formula  method  volumetric mass density [g/cm^3]  E_compound − E_competing phases [meV per atom]  density of states at the Fermi level [per eV per atom]
inverse perovskite Sm3InN  DFT (r2SCAN)  8.01  -117  0.36